Computed values

When cubic KNaCdSn (F-43m, #216) is calculated with r²SCAN, the theoretical density is 4.507 g/cm^3, the average nearest-neighbor distance ⟨d<sub>NN</sub>⟩ is 3.274 Å, the a is 7.560 Å and the avg. NN distance at the Cd site (8 neighbors) is 3.274 Å.
When tetragonal HfTiLi<sub>2</sub> (P4mm, #99) is calculated with r²SCAN, the theoretical density is 5.026 g/cm^3, the average nearest-neighbor distance ⟨d<sub>NN</sub>⟩ is 2.929 Å, the a is 3.010 Å, the c is 8.764 Å and the average Li-site bond length (first coordination sphere) is 3.158 Å.
We ran r²SCAN on monoclinic MnFe<sub>3</sub>Au<sub>2</sub>C<sub>2</sub> (Pm, #6) and found that its theoretical density is 11.40 g/cm^3, its average nearest-neighbor distance ⟨d<sub>NN</sub>⟩ is 2.140 Å, its a is 5.000 Å, its lattice parameter b is 2.885 Å, its c is 6.681 Å and its lattice parameter β (conventional cell) is 104.6 °.
When NbZrCGe (P-6m2) is calculated with r²SCAN, the theoretical density is 7.264 g/cm^3, the average nearest-neighbor distance ⟨d<sub>NN</sub>⟩ is 2.389 Å, the a is 3.289 Å, the c is 13.12 Å and the avg. NN distance at the Nb site (3 neighbors) is 2.235 Å.
We ran r²SCAN on orthorhombic InNbO<sub>4</sub> (Cmcm, #63) and found that its theoretical density is 5.076 g/cm^3, its average nearest-neighbor distance ⟨d<sub>NN</sub>⟩ is 1.890 Å, its a is 6.014 Å, its lattice parameter b is 8.874 Å, its c is 6.662 Å and its avg. NN distance at the Nb site (4 neighbors) is 1.855 Å.
When triclinic TlPS<sub>2</sub>TeSe (P1, #1) is calculated with r²SCAN, the theoretical density is 4.687 g/cm^3, the average nearest-neighbor distance ⟨d<sub>NN</sub>⟩ is 2.239 Å, the a is 5.967 Å, the lattice parameter b is 6.214 Å, the c is 6.278 Å and the avg. NN distance at the Tl site (4 neighbors) is 2.709 Å.
We ran HSE06 on tetragonal Zr<sub>2</sub>Ir<sub>2</sub>BiSb (P-4m2, #115) and found that its theoretical density is 11.61 g/cm^3, its average nearest-neighbor distance ⟨d<sub>NN</sub>⟩ is 2.744 Å, its a is 4.493 Å, its c is 6.358 Å and its avg. NN distance at the Zr site (4 neighbors) is 2.752 Å.
We ran HSE06 on cubic Rb<sub>2</sub>ScO<sub>6</sub>Cl (Fm-3m, #225) and found that its theoretical density is 4.918 g/cm^3, its average nearest-neighbor distance ⟨d<sub>NN</sub>⟩ is 1.953 Å, its a is 7.770 Å and its avg. NN distance at the Rb site (3 neighbors) is 2.759 Å.
We ran r²SCAN on cubic Na<sub>2</sub>Pt (Fm-3m, #225) and found that its theoretical density is 5.287 g/cm^3, its average nearest-neighbor distance ⟨d<sub>NN</sub>⟩ is 2.908 Å, its a is 6.715 Å and its avg. NN distance at the Na site (4 neighbors) is 2.908 Å.
When orthorhombic HfSiC<sub>2</sub> (Pmn2<sub>1</sub>, #31) is calculated with r²SCAN, the theoretical density is 8.351 g/cm^3, the average nearest-neighbor distance ⟨d<sub>NN</sub>⟩ is 1.949 Å, the a is 3.294 Å, the lattice parameter b is 7.960 Å, the c is 3.497 Å and the avg. NN distance at the Hf site (4 neighbors) is 2.297 Å.
We ran r²SCAN on SrCu3S2O2 (Amm2) and found that its theoretical density is 4.468 g/cm^3, its average nearest-neighbor distance ⟨d<sub>NN</sub>⟩ is 2.138 Å, its a is 3.921 Å, its lattice parameter b is 11.70 Å, its c is 6.069 Å and its average bond length from O to its 3 closest atoms is 2.027 Å.
When HfZrSi2O8 (I-4m2) is calculated with r²SCAN, the theoretical density is 5.782 g/cm^3, the average nearest-neighbor distance ⟨d<sub>NN</sub>⟩ is 1.707 Å, the a is 6.603 Å, the c is 5.980 Å and the average bond length from Si to its 4 closest atoms is 1.623 Å.
When monoclinic MgWS<sub>4</sub> (P2/c, #13) is calculated with r²SCAN, the theoretical density is 4.540 g/cm^3, the average nearest-neighbor distance ⟨d<sub>NN</sub>⟩ is 2.324 Å, the a is 5.707 Å, the lattice parameter b is 7.175 Å, the c is 6.009 Å and the lattice parameter β (conventional cell) is 90.70 °.
When trigonal V<sub>3</sub>S<sub>2</sub>Se<sub>4</sub> (P-3m1, #164) is calculated with r²SCAN+D3(BJ), the theoretical density is 5.069 g/cm^3, the average nearest-neighbor distance ⟨d<sub>NN</sub>⟩ is 2.427 Å, the a is 3.350 Å, the c is 17.96 Å and the avg. NN distance at the V site (6 neighbors) is 2.444 Å.
When tetragonal BeCuSn<sub>2</sub>As<sub>4</sub> (I-42m, #121) is calculated with r²SCAN, the theoretical density is 5.492 g/cm^3, the average nearest-neighbor distance ⟨d<sub>NN</sub>⟩ is 2.373 Å, the a is 5.738 Å, the c is 11.20 Å and the avg. NN distance at the Cu site (4 neighbors) is 2.386 Å.
We ran r²SCAN on rhombohedral Zn<sub>2</sub>GaBiO<sub>6</sub> (R3, #146) and found that its theoretical density is 7.610 g/cm^3, its average nearest-neighbor distance ⟨d<sub>NN</sub>⟩ is 1.988 Å, its a is 5.242 Å, its c is 13.90 Å and its avg. NN distance at the Zn site (6 neighbors) is 2.141 Å.
We ran r²SCAN on TiNbMo4 (F-43m) and found that its theoretical density is 8.567 g/cm^3, its average nearest-neighbor distance ⟨d<sub>NN</sub>⟩ is 2.769 Å, its a is 7.409 Å and its avg. NN distance at the Mo site (6 neighbors) is 2.619 Å.
We ran r²SCAN on cubic B<sub>4</sub>SbAs<sub>3</sub> (P-43m, #215) and found that its theoretical density is 5.470 g/cm^3, its average nearest-neighbor distance ⟨d<sub>NN</sub>⟩ is 2.113 Å, its a is 4.909 Å, its average bond length from As to its 4 closest atoms is 2.100 Å and its average bond length from Sb to its 4 closest atoms is 2.209 Å.
When rhombohedral LaLuFe<sub>2</sub>O<sub>6</sub> (R32, #155) is calculated with r²SCAN, the theoretical density is 7.392 g/cm^3, the average nearest-neighbor distance ⟨d<sub>NN</sub>⟩ is 2.055 Å, the a is 5.536 Å, the c is 13.24 Å, the average bond length from La to its 9 closest atoms is 2.642 Å and the average bond length from Lu to its 9 closest atoms is 2.562 Å.
We ran r²SCAN+D3(BJ) on trigonal GeSnS<sub>2</sub>Te<sub>2</sub> (P3m1, #156) and found that its theoretical density is 5.453 g/cm^3, its average nearest-neighbor distance ⟨d<sub>NN</sub>⟩ is 2.683 Å, its a is 3.753 Å, its c is 12.75 Å and its avg. NN distance at the Ge site (6 neighbors) is 2.767 Å.
We ran HSE06+D3 on rhombohedral TiAsPS<sub>6</sub> (R3, #146) and found that its theoretical density is 2.720 g/cm^3, its average nearest-neighbor distance ⟨d<sub>NN</sub>⟩ is 2.125 Å, its a is 6.090 Å, its c is 19.74 Å, its average bond length from P to its 4 closest atoms is 2.078 Å and its average bond length from As to its 4 closest atoms is 2.182 Å.
We ran GGA-PBEsol on RhNbO4 (Cmmm) and found that its theoretical density is 6.540 g/cm^3, its average nearest-neighbor distance ⟨d<sub>NN</sub>⟩ is 1.991 Å, its a is 6.503 Å, its lattice parameter b is 6.580 Å, its c is 3.083 Å and its avg. NN distance at the Nb site (6 neighbors) is 1.997 Å.
When hexagonal NbMo<sub>3</sub>Se<sub>8</sub> (P-6m2, #187) is calculated with r²SCAN+D3(BJ), the theoretical density is 6.722 g/cm^3, the average nearest-neighbor distance ⟨d<sub>NN</sub>⟩ is 2.543 Å, the a is 3.341 Å, the c is 25.88 Å and the avg. NN distance at the Nb site (6 neighbors) is 2.573 Å.
We ran HSE06 on monoclinic Mg<sub>2</sub>CdS<sub>3</sub> (Cc, #9) and found that its theoretical density is 3.021 g/cm^3, its average nearest-neighbor distance ⟨d<sub>NN</sub>⟩ is 2.465 Å, its a is 7.021 Å, its lattice parameter b is 12.16 Å, its c is 7.026 Å and its lattice parameter β (conventional cell) is 109.5 °.
When orthorhombic Ti<sub>2</sub>PdSi<sub>2</sub> (Immm, #71) is calculated with r²SCAN, the theoretical density is 5.750 g/cm^3, the average nearest-neighbor distance ⟨d<sub>NN</sub>⟩ is 2.466 Å, the a is 3.760 Å, the lattice parameter b is 5.235 Å, the c is 7.579 Å and the avg. NN distance at the Ti site (15 neighbors) is 2.956 Å.
When trigonal YbIn<sub>2</sub>Sb<sub>2</sub> (P-3m1, #164) is calculated with r²SCAN, the theoretical density is 6.943 g/cm^3, the average nearest-neighbor distance ⟨d<sub>NN</sub>⟩ is 3.012 Å, the a is 4.416 Å, the c is 9.150 Å and the avg. NN distance at the In site (7 neighbors) is 3.361 Å.
We ran HSE06 on monoclinic InGa<sub>3</sub>As<sub>4</sub> (Pm, #6) and found that its theoretical density is 5.335 g/cm^3, its average nearest-neighbor distance ⟨d<sub>NN</sub>⟩ is 2.478 Å, its a is 6.722 Å, its lattice parameter b is 4.078 Å, its c is 7.082 Å and its lattice parameter β (conventional cell) is 90.00 °.
We ran r²SCAN on tetragonal Pb<sub>3</sub>HgSe<sub>4</sub> (P4/mmm, #123) and found that its theoretical density is 8.396 g/cm^3, its average nearest-neighbor distance ⟨d<sub>NN</sub>⟩ is 2.942 Å, its a is 4.320 Å, its c is 12.06 Å and its avg. NN distance at the Hg site (6 neighbors) is 2.996 Å.
We ran r²SCAN on tetragonal BeZn<sub>2</sub>HgTe<sub>4</sub> (P-42m, #111) and found that its theoretical density is 6.184 g/cm^3, its average nearest-neighbor distance ⟨d<sub>NN</sub>⟩ is 2.573 Å, its a is 6.133 Å, its c is 6.074 Å and its avg. NN distance at the Hg site (4 neighbors) is 2.795 Å.
When MoBiAs (C2/m) is calculated with r²SCAN, the theoretical density is 9.037 g/cm^3, the average nearest-neighbor distance ⟨d<sub>NN</sub>⟩ is 2.716 Å, the a is 12.17 Å, the lattice parameter b is 3.223 Å, the c is 8.628 Å and the lattice parameter β (conventional cell) is 124.4 °.
When CuAl (η, C2/m) is measured, the density is 5.31 g/cm³. When CuAl (P2/m) is calculated with r²SCAN, the theoretical density is 5.699 g/cm^3, the average nearest-neighbor distance ⟨d<sub>NN</sub>⟩ is 2.545 Å, the a is 4.342 Å, the lattice parameter b is 2.744 Å, the c is 6.643 Å and the lattice parameter β (conventional cell) is 91.04 °.
When rhombohedral Ga<sub>4</sub>PAs<sub>2</sub>Sb (R3m, #160) is calculated with r²SCAN, the theoretical density is 5.123 g/cm^3, the average nearest-neighbor distance ⟨d<sub>NN</sub>⟩ is 2.444 Å, the a is 4.052 Å, the c is 39.77 Å and the avg. NN distance at the Ga site (4 neighbors) is 2.484 Å.